Simulation summary

Compound & Symmetry & System & Functional & off-diagonal share of the phonon thermal conductivity at 300 K from r2SCAN Boltzmann transport with one atomic species assigned a different mass [%] & r2SCAN BTE 4ph share of heat-carrying phonon scattering at T = 300 K with mass substitution on one element [%] & κ-weighted median phonon MFP at 300 K with mass substitution on one element (Boltzmann transport, r2SCAN meta-GGA) [nm] & κ_L along a at 300 K (BTE, r2SCAN, one element's mass modified) [W/m-K] & b-axis lattice thermal conductivity at 300 K (BTE, r2SCAN) with the atomic mass of one element changed [W/m-K] & r²SCAN Boltzmann transport lattice thermal conductivity κ_lat along c at 300 K with an artificial mass for one element [W/m-K] \\
\hline
SnCa2O4 & Pbam & temperature: 300, grain: 20, mass of: Sn, mass: 195.1 & Boltzmann equation in r2SCAN, with Sn's mass set to 195.1 & 3.07 & 5.2 & 38.0 & 8.02 & 7.79 & 16.86 \\
chalcopyrite BeGeAs2 & - & temperature: 300, mass of: Be, mass: 65.4 & Boltzmann equation in r2SCAN+rVV10, with Be's mass set to 65.4 & 1.00 & 6.5 & 124.3 & 39.06 & 39.06 & 38.26 \\
TiCd2O4 & P4_322 & temperature: 300, mass of: Ti, mass: 91.2 & Boltzmann equation in r2SCAN, with Ti's mass set to 91.2 & 15.82 & 8.3 & 77.5 & 3.74 & 3.74 & 3.79 \\
chalcopyrite BeSiAs2 & - & temperature: 300, mass of: Si, mass: 72.6 & Boltzmann equation in r2SCAN, with Si's mass set to 72.6 & 0.29 & 5.7 & 497.9 & 59.18 & 59.18 & 57.57 \\
CsPd2O3 & R-3m & temperature: 300, grain: 20, mass of: O, mass: 64.0 & Boltzmann equation in r2SCAN, with O's mass set to 64 & 4.07 & 7.2 & 15.9 & 5.88 & 5.88 & 1.79 \\
ordered Cd0.8Zn0.2Te & R3m & temperature: 300, mass of: Zn, mass: 200.6 & Boltzmann equation in r2SCAN+rVV10, with Zn's mass set to 200.6 & 3.11 & 30.6 & 97.2 & 3.45 & 3.45 & 3.23 \\
Ag3Ga3SiSe8 & P-4 & temperature: 300, mass of: Ag, mass: 63.5 & Boltzmann equation in r2SCAN, with Ag's mass set to 63.5 & 14.14 & 22.8 & 40.6 & 1.13 & 1.13 & 1.00 \\
NaNiIO6 & P312 & temperature: 300, grain: 20, mass of: Na, mass: 85.5 & Boltzmann equation in r2SCAN, with Na's mass set to 85.5 & 1.31 & 15.9 & 14.1 & 11.33 & 11.33 & 1.71 \\
SnAlLiSe4 & I-4 & temperature: 300, mass of: Li, mass: 107.9 & Boltzmann equation in r2SCAN+rVV10, with Li's mass set to 107.9 & 2.28 & 8.0 & 71.0 & 2.48 & 2.48 & 3.59 \\
MgGeTeO6 & P-31c & temperature: 300, mass of: Mg, mass: 12.0 & Boltzmann equation in r2SCAN, with Mg's mass set to 12 & 2.78 & 2.6 & 40.8 & 16.96 & 16.96 & 7.11 \\
SnCdP2 chalcopyrite & - & temperature: 300, mass of: P, mass: 74.9 & Boltzmann equation in r2SCAN+rVV10, with P's mass set to 74.9 & 1.04 & 14.6 & 289.3 & 12.16 & 12.16 & 12.45 \\
SnZnSbP & Cc & temperature: 300, mass of: P, mass: 121.8 & Boltzmann equation in r2SCAN+rVV10, with P's mass set to 121.8 & 0.79 & 10.4 & 165.7 & 13.26 & 12.88 & 13.66 \\
wurtzite-derived WZn3N4 & - & temperature: 300, mass of: W, mass: 96.0 & Boltzmann equation in r2SCAN, with W's mass set to 96 & 0.85 & 6.4 & 239.2 & 30.49 & 28.64 & 35.25 \\
hexagonal TiZnO3 & - & temperature: 300, mass of: Zn, mass: 24.3 & Boltzmann equation in r2SCAN, with Zn's mass set to 24.3 & 8.69 & 11.0 & 35.7 & 7.89 & 7.89 & 6.31 \\
ZnLiRbS2 & I-4m2 & temperature: 300, grain: 50, mass of: Rb, mass: 39.0 & Boltzmann equation in r2SCAN+rVV10, with Rb's mass set to 39 & 2.00 & 13.6 & 27.5 & 5.21 & 5.21 & 2.14 \\
MgCa2Na4Ge2N6 & C2/m & temperature: 300, mass of: Ge, mass: 28.1 & Boltzmann equation in r2SCAN, with Ge's mass set to 28.1 & 15.00 & 8.0 & 16.3 & 5.10 & 3.64 & 4.95 \\
Al4GeSb2Te & I-42m & temperature: 300, mass of: Ge, mass: 118.7 & Boltzmann equation in r2SCAN+rVV10, with Ge's mass set to 118.7 & 0.40 & 12.7 & 273.5 & 29.27 & 29.27 & 27.17 \\
1T-HfSe2 & P-3m1 & temperature: 300, mass of: Se, mass: 29.3 & Boltzmann equation in r2SCAN+rVV10, with Se's mass set to 29.3 & 0.81 & 7.1 & 90.1 & 16.37 & 16.37 & 2.67 \\
Au2PtMgO4 & P2/m & temperature: 300, grain: 20, mass of: Mg, mass: 195.1 & Boltzmann equation in r2SCAN, with Mg's mass set to 195.1 & 0.46 & 15.0 & 89.8 & 10.80 & 21.41 & 23.52 \\
changchengite (IrBiS) & - & temperature: 300, mass of: S, mass: 128.0 & Boltzmann equation in r2SCAN+rVV10, with S's mass set to 128 & 0.96 & 3.5 & 76.4 & 9.89 & 9.89 & 9.89 \\
ordered Mg0.5Hg0.5Te & P-4m2 & temperature: 300, mass of: Te, mass: 32.0 & Boltzmann equation in r2SCAN, with Te's mass set to 32 & 4.12 & 30.6 & 10.8 & 2.09 & 2.09 & 1.15 \\
Zn2MgSe3 & Imm2 & temperature: 300, mass of: Zn, mass: 112.4 & Boltzmann equation in r2SCAN+rVV10, with Zn's mass set to 112.4 & 0.83 & 12.1 & 187.1 & 10.30 & 8.43 & 8.61 \\
ordered CuIn0.5Ga0.5Te2 & I-4 & temperature: 300, mass of: Te, mass: 79.0 & Boltzmann equation in r2SCAN+rVV10, with Te's mass set to 79 & 1.37 & 13.7 & 234.0 & 8.26 & 8.26 & 7.93 \\
AlHg2CuTe4 & I-4 & temperature: 300, mass of: Hg, mass: 132.0 & Boltzmann equation in r2SCAN+rVV10, with Hg's mass set to 132 & 5.90 & 30.9 & 68.7 & 1.41 & 1.41 & 1.47 \\